Calculated properties

formula; space group; functional; remark; E_mix (ref. Sr2SnSb2 and Sr2SnP2, both Cmc21) [meV per atom]
Sr4Sn2Sb3P; Cm; DFT-HSE06; -; 29.64
Sn2Sr4SbP3; Cm; SOGGA11-X; doubtful: it includes the strain energy of another functional's geometry; 16.31